crystal & system & theory & remark & maximum Cl–Ti–O valence angle [°] \\
\hline
gaseous TiCl3(OSiH3)⁺ & doublet, cation of: trichloro(siloxo)titanium & ωB97X-D3(BJ) & the ion is at best metastable & 115 \\